First-principles data

DFT-r2SCAN gives orthorhombic Fe2GaB2 [Cmmm, No. 65] a lattice constant a of 2.915 Å, a lattice constant b of 10.89 Å, a lattice constant c of 2.886 Å, a density of 7.363 g/cm³, a mean distance to the nearest neighbour of 2.001 Å and a mean distance from Ga to its 2 nearest neighbours of 2.253 Å.